Task: estimate the r2SCAN+rVV10 on r2SCAN geometries result for cleavage through a sheet of P on Mo sites in the (100) plane of cubic Mo (molybdenum) in Im-3m (P areal density 2.52 nm⁻², i.e. 1 per 4 in-plane primitive cells, uncharged cell, interlayer spacing 1.58 Å at the cut) (remark: not checked against measurements; r2SCAN probably overstates the clean faces' magnetism).
Answer: energy per unit cross-sectional area to cleave into two relaxed surfaces 6.57 J/m²

Q: What does HSE06 ΔSCF on HSE06+D3(BJ) geometries give for a Hf atom (bonded to 6 O at 1.95 to 2.68 Å; 2.5 Å from the defect's centre; 2.5 Å into the amorphous HfO2 from the interface) at an O vacancy (charge +2; 1.1 Å into the amorphous HfO2 from the interface) in a stack of HfO2 (amorphous) on WS2 (monolayer) (remark: atoms' shifts narrowly missed their lab check; one small model of the interface; atoms move off their sites; the defect has rebonded away from its first site; the frozen core made Hf's shifts 21% too large in test molecules)?
A: The hafnium 4f binding energy minus its average over the interior of the amorphous HfO2 lacking the defect is 0.06 eV.

Task: estimate the rev-vdW-DF2//r2SCAN+rVV10 result for hexafluorobutadiene adsorbed on hydroxylated monoclinic HfO2(001), with 7.6 bridging OH per nm² (coverage 0.95 per nm², reacted: C4HF6 (with H from the surface, on Hf and O)) (remark: not checked against measurements; other products may be lower).
Answer: reactive adsorption energy relative to the gas-phase molecule (negative = exothermic) -1.31 eV

Task: estimate the r²SCAN result for the O atom (of those within 4 Å) whose 1s level changes most at an O vacancy (charge +2) in amorphous indium gallium zinc oxide with an atomic ratio of In:Ga:Zn = 3:2:1 (remark: such values missed their lab check; a learned potential made the glass; some sites aren't minima in HSE06; some sites include a lasting rearrangement of the glass).
Answer: average absolute ¹⁷O quadrupole coupling constant C_Q for 36 sites 3.92 MHz, minimum magnitude of the ¹⁷O quadrupolar coupling constant C_Q over 36 sites 1.52 MHz, maximum magnitude of the ¹⁷O quadrupolar coupling constant C_Q over 36 sites 6.63 MHz, 1σ variation over 36 sites in the unsigned ¹⁷O NMR quadrupolar coupling C_Q 1.36 MHz, average absolute ¹⁷O quadrupole coupling constant C_Q for the 4 sites where O is bonded to 2 In and 1 Ga 4.57 MHz and mean absolute value of C_Q(O-17) over the 5 sites bonded to 2 In, 1 Ga plus 1 Zn 3.07 MHz

Q: What does r2SCAN+rVV10 give for the reaction SiH3CH3(g) → SiH3* + CH3* (dissociative adsorption) at the two atoms of the upper terrace's last dimer (bare Si and bare Si) on otherwise hydrogen-terminated Si(001) 2x1 surface with rebonded SB-type steps (4.73 nm² surface cell) (remark: a bare dimer is flat rather than buckled in some state)?
A: The Si-Si bond length of the newly formed bond in the product is 2.34 Å and the d(C-Si) of the new bond, product is 1.89 Å.

Q: What does ωB97M-V/C-PCM//B3LYP-D4 with no outer waters give for the aqueous half-reaction [WOCl2(OH)2(H2O)]⁻ + H⁺ + e⁻ ⇌ [WCl2(OH)3(H2O)]⁻ (remark: the same calculation in ωB97M-V/SMD missed its lab check)?
A: The standard-state reduction potential referenced to SHE is -0.60 V.

Task: estimate the RPBE//rev-vdW-DF2 result for the reaction Ni(CH2CHCH2)(Cp)* → Ni(CH2CHCH2)* + (Cp)* on Ni-terminated δ-Ni2Si(100) (axes b < a < c) precovered with 2.9 N(CH3)2 per nm² (surface cell area 1.05 nm²) (remark: the layer rearranges into a higher form than its reference, and a lower one may exist; an adsorbate's ring lies on the surface, and has nearly left its metal; the barrier may be too high, as the path starts above the reactants' lowest state; the reactant is unbound in this method, so this means little).
Answer: energy barrier for the surface reaction from the adsorbed initial state 0.88 eV

Q: What does PBEsol with a finer k-mesh on r2SCAN+rVV10 geometries give for an MFM capacitor at V = 0 (film: Pca21 HfO2 (001), both electrodes: W (110)) (8 cation planes thick, bcc W strained to fit the film, abrupt single-domain model, polarization counted from cubic fluorite, with 1/2 H added for each outermost cation at its top interface, polarized toward the top interface) (remark: not checked against measurements; includes any change in the interface's reconstruction)?
A: The uncorrected ΔEH vs. stoichiometric interface and H2 (0 K) is -0.71 eV per H added.

Task: estimate the RPBE on r2SCAN geometries result for B on Ti's site in amorphous Ti35Al15N50 (mean over sites) (remark: not checked against measurements; a learned potential made the glass; some hops differ from the host atom's; only 1 site gave a value; sites were chosen for an easy hop of the host's atom).
Answer: activation energy offset from titanium self-diffusion by vacancy hopping (migration energy difference minus vacancy binding energy) 1.03 eV

Task: estimate the HSE result for Ga on the Sn site complexed with interstitial H in rutile tin dioxide in P42/mnm (charge +1, spin 1/2, about C1 symmetry, nucleus: Sn with 6 O at 2.02 to 2.18 Å, 2.18 Å from the atom with the most spin) (remark: the isotropic part lacks core polarization).
Answer: isotropic ¹¹⁹Sn hyperfine coupling constant A_iso 109 MHz and axial component b of the tin-119 hyperfine tensor (A∥ = A_iso + 2b) 6.03 MHz

Task: estimate the r²SCAN result for Ir at the Cu/β-Si3N4 coincidence phase boundary, (111) plane of Cu against (0001) plane of β-Si3N4 (Γ = 1/0.50 atoms/nm², 9:1 interface supercell, twisted by 0°, Si3N4 lattice strained -0.3% and -0.3%) (remark: this method missed its lab check; an idealized interface, with no sites tried inside the Si3N4; the conductor would break within itself first; the fracture surfaces are metastable).
Answer: Rice-Wang ΔW_sep per solute, solute retained on the cleaved Cu surface (< 0 embrittling) 0.38 eV and Δ(2γ_int), solute on the Cu fracture surface 0.12 J/m²

Task: estimate the ωB97M-V//ωB97X-D3(BJ) result for the gas-phase dissociation Zr(NMe2)3(O2CH)⁻ → Zr(NMe2)2(O2CH)⁻ + NMe2 (remark: not checked against measurements; the ion is at best metastable).
Answer: ΔE of dissociation at 0 K 3.38 eV

Task: estimate the r2SCAN ΔSCF on r2SCAN+rVV10 geometries result for a C atom (in C4H10AlO; bonded to H, O and 2 C) of the adsorbed product of the step AlMe2(OiPr) → AlMe(OiPr)* + Me* on clean Pt(111) surface (surface coverage 0.94 nm⁻²) (remark: not checked against measurements; the program warned about the relaxation's electronic state; the product may have lower forms).
Answer: core-level C 1s binding-energy shift (relative to C bonded to H, O and 2 C in gaseous AlMe2(OiPr), after adding the adsorbate-free surface's work function) -0.68 eV, initial-state part of the C 1s shift (relative to C bonded to H, O and 2 C in gaseous AlMe2(OiPr), after adding the adsorbate-free surface's work function) 1.46 eV and final-state (screening) part of the C 1s shift (relative to C bonded to H, O and 2 C in gaseous AlMe2(OiPr), after adding the adsorbate-free surface's work function) -2.14 eV

Task: estimate the RPBE//r2SCAN+rVV10 result for the reaction PH3(g) → PH2* + H* (dissociative adsorption; PH2 goes to the B atom and H to the Ge atom) at the two atoms of one dimer (bare Ge and bare B) on bare Ge(001)-2×1 surface (2.56 nm² surface cell) (remark: not checked against measurements).
Answer: reactant adsorption energy (negative if bound) -0.77 eV, reaction energy relative to the separated reactants -0.87 eV and E_rxn at the most stable site found (product vs. separated reactants) -1.19 eV

Task: estimate the r²SCAN result for the Σ27 (115)[1-10] symmetric tilt grain boundary in bcc Ta (remark: not checked against measurements).
Answer: ideal work of cleavage of the bulk crystal on the GB planes 5.79 J/m²

Task: estimate the HSE06 at r2SCAN's lattice result for B on the Al site complexed with Mg on the Al site in wurtzite aluminum nitride (charge 0, Cs symmetry, local vibrational mode: the 3rd highest of 3, mostly of atoms other than the defect's B, in a phonon gap) (remark: its lab check passed, but had no case like this).
Answer: harmonic frequency 604 1/cm

Q: What does r2SCAN+rVV10 give for 4-layer GaS with AbbA BccB CbbC BaaB stacking (stacking listed bottom to top, anions in uppercase) (remark: not checked against measurements)?
A: The CBM weight on layer 1 from the bottom is 10 %, the CBM weight on layer 2 from the bottom is 42 %, the CBM weight on layer 3 from the bottom is 39 % and the CBM weight on layer 4 from the bottom is 9 %.

Task: estimate the LAK with a full core hole on r2SCAN geometries result for an O atom (of a hydroxyl; neighbours Ga at 1.88 Å (which has 4 O), In at 2.14 Å (5 O); H at 1.007 Å; 1.01 Å from the defect) at interstitial H (charge +1; as a hydroxyl; nearest metals Ga at 2.4 Å, In at 2.7 Å, In at 2.7 Å, Ga at 3.0 Å and Zn at 3.3 Å) in amorphous indium gallium zinc oxide with an atomic ratio of In:Ga:Zn = 1:3:2 (1 eV line broadening, absolute energy scale set by the measured peak of ZnO) (remark: not checked against measurements; a learned potential made the glass).
Answer: σ_peak (O K-edge absorption, 1st of 3 peaks) 0.69 Mb, cross section at the 2nd of 3 maxima in the O K-edge NEXAFS 0.94 Mb and O K-edge absorption cross section at the 3rd of 3 peaks 1.45 Mb

Q: What does rev-vdW-DF2 give for Al(acac)Cl adsorbed on Al/Cu-terminated η2-CuAl(001) (axes b < c < a) (acac: acetylacetonate) (remark: this method missed its lab check)?
A: The formation energy referenced to solid Al and gas-phase CH4, H2O, HCl and H2 is 0.25 eV.

Q: What does optB88-vdW//rev-vdW-DF2 give for Hf(CH3O)(MeCp)2(CH3) adsorbed on Hf/N-terminated HfN(100) (remark: the same calculation in rev-vdW-DF2 missed its lab check)?
A: The adsorption energy ΔE_ads (exothermic negative) is -2.52 eV and the formation energy relative to Hf(s), CH4(g), H2O(g) and H2(g) is 8.50 eV.

Q: What does DLPNO-CCSD(T)/CBS//B3LYP-D4 plus ωB97M-V/SMD solvation give for the aqueous cleavage of the Si-B bond of SiF3-BH3⁻ (a cluster model of boron-doped silicon) by OH⁻ (3 further explicit waters, etchant at 1 mol/L, associative path) (remark: this method missed its lab check; continuum solvation is poor at so high a charge)?
A: The Gibbs free energy change for forming the third intermediate (adduct) from the isolated reactants at 25 °C is 6.1 kJ/mol and the ΔG of the product complex vs. separated reactants (25 °C) is -113.2 kJ/mol.

Q: What does PBEsol on r2SCAN+rVV10 geometries give for a freestanding anatase-phase (I41/amd) TiO2 nanosheet with (101) faces and 6 cation layers (2×1 lateral cell (39 Å²), no adsorbates, 1 substitutional Al at Ti sites and 1 H_i, dopants in the film centre) (remark: not checked against measurements)?
A: The solution energy (taking up corundum and H2O and giving off rutile TiO2) is 0.154 eV per Al and the doping-induced change in vacuum-level offset (absolute value) is 0.02 eV.

Task: estimate the r²SCAN result for an H atom (neighbours Ga at 1.52 Å (which has 3 O); nearest O at 2.35 and 2.57 Å) at an O vacancy holding one H (charge -1; as H on metal; the missing O was bonded to 3 Ga; nearest metals Ga at 2.0 Å, Ga at 2.0 Å, Ga at 2.6 Å, In at 3.2 Å and Ga at 3.3 Å) in amorphous ternary oxide containing indium and gallium in a mole ratio of 1 to 2 (remark: such values missed their lab check, which had only other elements; a learned potential made the glass; metals trap two of the electrons, and in HSE06 such forms are almost never as stable as charge +1).
Answer: ²H NMR quadrupolar coupling parameter C_Q 0.086 MHz and asymmetry ηQ of the quadrupole coupling tensor 0.07

Q: What does HSE give for hydrogen at an interstitial site near the junction of orthorhombic-phase HfO2(100) and amorphous SiO2 (3.5 Å into orthorhombic HfO2 from interface 1, bonded to 1 O in charge state +1 and to 3 Hf in charge state -1) (remark: one site in one model; a metastable level; the H stays a proton, with its electrons on the stack's own atoms; this method missed its lab check; includes rebonding)?
A: The vertical charge transition level (0 → -1, at the charge-0 geometry) above the valence band edge of orthorhombic HfO2 is 6.00 eV, the E_relax after vertical transition (0 → -1) is 3.55 eV, the vertical charge transition level (-1 → 0, at the charge--1 geometry) above the valence band edge of orthorhombic HfO2 is 0.78 eV, the E_relax after vertical transition (-1 → 0) is 1.67 eV and the ΔQ (0/-1) is 5.2 amu^½ Å.

Task: estimate the r2SCAN + transition-state theory result for hydrogen interstitial (H_i) in amorphous Ga2O3 (N = 180 atoms, sample 7) (remark: a learned potential made the glass; the activation energy is too high, to judge by measurements).
Answer: log10(D [cm²/s]) (q = +1, T = 100 °C) -16.6, log10(D [cm²/s]) (q = +1, T = 200 °C) -13.5 and log10(D [cm²/s]) (q = +1, T = 300 °C) -11.5

Q: What does harmonic transition-state theory on rev-vdW-DF2 give for the reaction Zr(CH3)CpCl2* + H* → ZrCpCl2* + CH4* on Al-terminated D023-ZrAl3(110) (remark: this method missed its lab check on barriers)?
A: The log₁₀(k1/s⁻¹), forward step, per site with θ = 1 for each adsorbed reactant, T = 200 °C is 4.0, the log₁₀(k1/s⁻¹), forward step, per site with θ = 1 for each adsorbed reactant, T = 300 °C is 5.6, the log₁₀(k1/s⁻¹), forward step, per site with θ = 1 for each adsorbed reactant, T = 400 °C is 6.7 and the log₁₀(k_−1/s⁻¹), reverse step, per site with θ = 1 for each reacting adsorbate, T = 300 °C is -2.2.

Task: estimate the GGA-PBEsol result for (Zn, F) co-doped rutile TiO2 with 1 Zn replacing Ti and 2 F replacing O in 16 formula units (lowest-energy configuration found, relaxed to zero stress, space group Cm, parent rutile axes with a ≤ b) (remark: not checked against measurements; functionals disagree on whether it's polar; the cell is polar, so this may be a frozen ferroelectric's response; undoped rutile TiO2 comes out much too soft; includes local shifts around the defects).
Answer: ionic dipole moment per unit volume from formal charges 4.9 μC/cm2

Task: estimate the rev-vdW-DF2 result for the reaction Rh(CH3C(O)CHC(CH2)O)(cod)* → Rh(cod)* + CH3C(O)CHC(CH2)O* on Rh(100) (cod: 1,5-cyclooctadiene) (remark: this method missed its lab check; a bond is so stretched that an adsorbate may be little more than its pieces; the saddle has no imaginary mode on a rigid slab; the barrier may be too low, as DFT didn't follow the whole path).
Answer: energy barrier for the surface reaction from the adsorbed initial state 0.41 eV

Task: estimate the HSE06-D3(BJ)//r2SCAN+rVV10 result for the ligand transfer F* + Si(CH3)3(NMe2) → NMe2* + SiF(CH3)3, which hands NMe2 to a top Al atom (originally bonded to 5 F) on 5-fold site of α-AlF3(01-12) (1.92 nm² surface cell) (remark: r2SCAN+rVV10 missed its lab check on barriers; the product has a lower form).
Answer: highest overall barrier between any state and a later state, with the desorption step counted 2.41 eV

Task: estimate the r2SCAN molecular dynamics result for one impact of a neutral 15 eV Ar atom on clean (10-10) surface of GaN (perpendicular impact, aimed 1.79 Å laterally from a surface N at the very top and 1.80 Å from a Ga atom 0.3 Å beneath the top, 0 K slab, at the instant of greatest force on the projectile) (remark: one trajectory, not a mean).
Answer: instantaneous force on the projectile 16.4 eV/Å, internuclear distance between the projectile and the closest Ga atom 1.88 Å, instantaneous penetration depth of the projectile from the topmost host atom (negative above it) -0.41 Å and kinetic energy E_kin of the bombarding particle 3.21 eV

Q: What does HSE give for the N-for-O substitution in amorphous Ga-Zn oxide with 5 Ga to every 1 Zn (avg. over sites) (remark: a learned potential made the glass; not checked against measurements, and a related check on crystals missed; a single hole may be bound too weakly)?
A: The effective electron correlation energy (U) is 0.02 eV.

Task: estimate the r2SCAN on HSE06 geometries result for Al on the Si site complexed with B on the C site in 4H-silicon carbide in P63mc (4H polytype, charge +1, spin 1/2, on the hexagonal site of Si and the quasi-cubic site of C, about Cs symmetry, nucleus: C with 4 Si at 1.89 to 1.91 Å, 2.85 Å from the atom with the most spin, mean of 2 alike) (remark: this charge is never the stable one; probably depends on the cell's size; a mean over unlike nuclei or directions; in a test radical the isotropic part was over 25% off the all-electron value).
Answer: ¹³C isotropic hyperfine parameter a_iso 7.47 MHz and anisotropic ¹³C HFC A_aniso (A∥ = A_iso + 2A_aniso) 3.60 MHz